hybrid DFT (HSE06) gives a neutral Mo vacancy (V_Mo) (next to 5 Ge and 5 Si) in Ge4Mo3Si2 (No. 12) (relative to the pure elements, supercell of 27 atoms) (remark: doubtful: it includes the strain energy of another functional's geometry) an energy of formation of 3.53 eV. DFT-PBEsol gives a neutral Rh vacancy (V_Rh) in PtRh2Zr5 (No. 69) (relative to the pure elements, supercell of 32 atoms) an energy of formation of 1.78 eV. DFT (r2SCAN) predicts that a neutral interstitial He atom (He_i) in AuNaSe2 (No. 14) (relative to the pure elements, supercell of 32 atoms) has an energy of formation of 0.76 eV. DFT (r2SCAN) gives neutral Te on the Ca site (Te_Ca) in Ca2O5Te (No. 15) (relative to the pure elements, supercell of 32 atoms) an energy of formation of 6.82 eV. HSE06+D3(BJ) predicts that a neutral O interstitial in Hf3TiS4Se4 (P-3m1) (36-atom cell, from the pure elements) (remark: doubtful: it includes the strain energy of another functional's geometry) has an energy of formation of -1.62 eV. rev-vdW-DF2 gives a neutral As-on-Al antisite (site 4 of 6) in Al6As5Sb (P3m1) (48-atom cell, from the pure elements) (remark: doubtful: it includes the strain energy of another functional's geometry) an energy of formation of 2.27 eV. DFT-PBEsol predicts that a neutral Fe vacancy in Fe2Al3 (I4/mmm) (25-atom cell, Fe-rich) has an energy of formation of 1.23 eV. r²SCAN+rVV10 gives a neutral Ni vacancy (next to 8 Ni and 4 Sb) in Ni6InSb (P4/mmm) (32-atom cell, from the pure elements) an energy of formation of 0.86 eV. BEEF-vdW gives a neutral vanadium vacancy (Vac_V) (next to 4 Co and 4 V) in CoV5 (No. 65) (36-site supercell, μ_Co at the Co-rich limit) (remark: doubtful: it includes the strain energy of another functional's geometry) an energy of formation of 2.38 eV. DFT (r2SCAN) gives a neutral Al vacancy in Ti2FeAl3 (P63/mmc) (36-atom cell, from the pure elements) (remark: doubtful) an energy of formation of 2.22 eV. SevenNet-l3i5 (machine-learned potential) gives a neutral P vacancy (V_P) (site 5 of 5) in AlGa5NP5 (No. 6) (relative to the pure elements, supercell of 24 atoms) an energy of formation of 2.50 eV. DFT (LDA) gives a neutral Ge vacancy (V_Ge) (6-fold site) in Ge2O8TiZr (No. 8) (relative to the pure elements, supercell of 36 atoms) (remark: doubtful: it includes the strain energy of another functional's geometry) an energy of formation of 11.93 eV.